{"compound": "hexagonal SrCdSi", "space_group": "P6₃/mmc", "method": "DFT (r2SCAN)", "interband ε_2 at 3 eV": 8.9, "interband ε_2 at 5 eV": 6.6}
{"compound": "CrMnGa", "space_group": "I4mm", "method": "DFT (r2SCAN)", "interband ε_2 at 3 eV": 17, "interband ε_2 at 5 eV": 9.5}
{"compound": "hexagonal BiZr₄N₂S", "space_group": "P6̄m2", "method": "DFT (r2SCAN)", "interband ε_2 at 3 eV": 12, "interband ε_2 at 5 eV": 8.0}
{"compound": "orthorhombic dinickel germanide", "method": "DFT (r2SCAN)", "interband ε_2 at 3 eV": 9.9, "interband ε_2 at 5 eV": 12}
{"compound": "tetragonal MnRhIr₂", "space_group": "P4/mmm", "method": "DFT (r2SCAN)", "interband ε_2 at 3 eV": 20, "interband ε_2 at 5 eV": 5.6}
{"compound": "V2FeRu", "space_group": "P4/mmm", "method": "DFT (r2SCAN)", "interband ε_2 at 0.5 eV": 65, "interband ε_2 at 0.75 eV": 88, "interband ε_2 at 1 eV": 43, "interband ε_2 at 1.25 eV": 30, "interband ε_2 at 1.5 eV": 26, "interband ε_2 at 2 eV": 28}
{"compound": "orthorhombic Sr₃Pd₂Cu₃", "space_group": "Cmcm", "method": "DFT (r2SCAN)", "interband ε_2 at 0.5 eV": 48, "interband ε_2 at 0.75 eV": 37, "interband ε_2 at 1 eV": 25, "interband ε_2 at 1.25 eV": 18, "interband ε_2 at 1.5 eV": 14, "interband ε_2 at 2 eV": 11}
{"compound": "trigonal ZrTiSnC", "space_group": "P3̄m1", "method": "DFT (r2SCAN)", "interband ε_2 at 3 eV": 15, "interband ε_2 at 5 eV": 13}
{"compound": "Rh2CuInB", "space_group": "P4/mmm", "method": "DFT (r2SCAN)", "interband ε_2 at 0.5 eV": 15, "interband ε_2 at 0.75 eV": 14, "interband ε_2 at 1 eV": 15, "interband ε_2 at 1.25 eV": 17, "interband ε_2 at 1.5 eV": 16, "interband ε_2 at 2 eV": 13}
{"compound": "ReB2-type ruthenium diboride", "space_group": "P6₃/mmc", "method": "DFT (r2SCAN)", "interband ε_2 at 0.5 eV": 47, "interband ε_2 at 0.75 eV": 26, "interband ε_2 at 1 eV": 19, "interband ε_2 at 1.25 eV": 22, "interband ε_2 at 1.5 eV": 13, "interband ε_2 at 2 eV": 21}
{"compound": "DySnGe", "space_group": "Cmcm", "method": "DFT (r2SCAN)", "interband ε_2 at 0.5 eV": 57, "interband ε_2 at 0.75 eV": 38, "interband ε_2 at 1 eV": 23, "interband ε_2 at 1.25 eV": 21, "interband ε_2 at 1.5 eV": 20, "interband ε_2 at 2 eV": 17}
{"compound": "tetragonal SrZn₆Ga₂", "space_group": "P4/mmm", "method": "DFT (r2SCAN)", "interband ε_2 at 0.5 eV": 32, "interband ε_2 at 0.75 eV": 40, "interband ε_2 at 1 eV": 36, "interband ε_2 at 1.25 eV": 31, "interband ε_2 at 1.5 eV": 29, "interband ε_2 at 2 eV": 35}